We ran r2SCAN+rVV10 on an otherwise bare (001) surface of tetragonal β-Mo2N-type W2N with adsorbed OH (undissociated, 0.68 molecules/nm²) (remark: the clean slab may have lower forms; the surface is metastable, as it has a lower form; a bond of the surface opens) and found that its minimum O-W distance between adsorbate O and surface W is 2.17 angstrom and its largest-magnitude change in O-H bond length on adsorption (signed) is -0.006 angstrom.